Simulation summary

Formula, Symmetry, Case, Theory, Remark, Result
Ga3Al5N7As, "Cm, No. 8", "neutral N vacancy defect (site 6 of 7), 32-atom cell, from the pure elements", DFT-PBEsol, -, formation energy 4.16 eV
La3AuAg3(100) surface, "Imm2, No. 44", 9.3 Å film, optPBE-vdW, doubtful: it includes the strain energy of another functional's geometry, surface energy 0.92 J/m2
Pd13Te3, "Fd-3m, No. 227", "S dopant on a Te site (site 2 of 2), 1 in 6", DFT-PBEsol, -, substitution energy 0.79 eV
Mg3Nb6O11, P-3m1, -, evGW@r2SCAN, -, computed widest gap near the Fermi level 1.381 eV; computed gap between filled and empty levels 1.381 eV
Sc4Hf3ZrN8, "R-3m, No. 166", "P dopant on a N site (next to 2 Hf, 3 Sc and 1 Zr), 1 in 16", optB88-vdW, -, density of states within about 0.4 eV of the Fermi level 0.241 states/eV per atom
Sc3SiTe2, "C2/m, No. 12", "I dopant on a Te site (site 2 of 3), 1 in 12", DFT (r2SCAN), -, substitution energy 0.78 eV
ScCu4P2, P42/mnm, "neutral Sc-on-Cu antisite, 28-atom cell", DFT (LDA), -, density of states within about 0.4 eV of the Fermi level 0.285 states/eV per atom
CsRb3Cd2Sn2, "Pm, No. 6", "neutral Sn vacancy defect (8-fold site), 32-atom cell, from the pure elements", AM05, doubtful: it includes the strain energy of another functional's geometry, formation energy 1.54 eV
Ni4ZnO5, -, "(001) thin film, about 7 Å thick ({110} on the underlying cubic axes), with Fe for the outermost Ni", PBEsol+DMFT, -, largest lasting moment of a d shell in the paramagnet 3.838 μB; largest instantaneous moment of a d shell 3.860 μB
PbSnSSe, "P2/m, No. 10", "Ga dopant on a Pb site (next to 4 S and 2 Se), 1 in 8", hybrid DFT (HSE06), -, computed gap between filled and empty levels 0.000 eV
Y5Ru4Ga, "P4/mmm, No. 123", "neutral Y vacancy defect (13-fold site), 40-atom cell, from the pure elements", DFT-PBEsol, -, formation energy 3.25 eV
η-AuSn4, "Ccce, No. 68", -, DFT-PBEsol, -, density of states within about 0.2 eV of the Fermi level 0.443 states/eV per atom
Nb2S, "C2/m, No. 12", "Se dopant on a S site (site 1 of 2), 1 in 12", HSE12s, -, density of states within about 0.4 eV of the Fermi level 0.450 states/eV per atom
HfTi2TaN4, "Pmm2, No. 25", "neutral Ti-on-Ta antisite defect, 32-atom cell, from the pure elements", mBEEF, doubtful: it includes the strain energy of another functional's geometry, formation energy -1.23 eV
Zr2ZnC, Cmcm, "(001) surface, 6.8 Å film", PET-OMAD-S (machine-learned potential), -, surface energy 1.67 J/m2
La2AuZn4Al3, "P-4m2, No. 115", "Sn dopant on an Al site (5-fold site), 1 in 12", DFT (r2SCAN), -, density of states within about 0.4 eV of the Fermi level 0.426 states/eV per atom